Calculated properties

Crystal  Symmetry  Functional  Effective magnetic moment of the free f ion at 300 K [μB]
SmAlO3  Pnma  the free ion's multiplets  1.6